PBEsol run on (1 0 0)-oriented Pt3Cu4 surface (space group C2/m), film thickness 5.2 Å finished: workfunction = 4.89 eV
r²SCAN run on MgPt9Al2 (space group P4/mmm), neutral V_Pt (site 1 of 4), 48-atom simulation cell finished: mean outward relaxation of the nearest neighbours around the defect = -0.039 Å, largest displacement magnitude among host-lattice atoms = 0.109 Å